Calculated properties

monoclinic Au3F8 (No. 14) was studied in r²SCAN+rVV10, where its heat of formation equals -1.1 eV/atom.
A random mixed crystal of Cu0.062Ge0.938Se (No. 62) was studied in r²SCAN+rVV10, where its heat of formation equals -0.2 eV/atom.
Within r²SCAN+U, a random mixed crystal of Mg0.5Ni0.5MoO4 (No. 13) is found to have a heat of formation of -2.1 eV/atom.
A random alloy of Nb0.75Mo0.25Pt (Pmma) was studied in r2SCAN meta-GGA, where its heat of formation equals -0.6 eV/atom.